| Compound | Space group | Case | Method | Result |
|---|---|---|---|---|
| GeSeTe | - | free-standing 2D crystal, +1% biaxial strain in its plane | r2SCAN meta-GGA | lowest optical phonon frequency at Γ (imaginary shown as negative) 63.59 1/cm |
| NiAs-type ScTe | P63/mmc | -0.8% uniaxial strain along [11-20] | MACE-MPA-0 (machine-learned potential) | atomic volume 25.5 Å³ per atom |
| trigonal Cs2F6Mo | P-3m1 | - | DFT (PBEsol) | average DOS within approximately ±0.2 eV of the Fermi level 0.894 states/eV per atom; degree of spin polarisation around E_F 100 %; maximum site-projected spin moment 1.666 Bohr magnetons |
| monoclinic Mg2O8Zr3 | C2/m | - | HSE06 hybrid DFT | calculated energy gap 5.45 eV |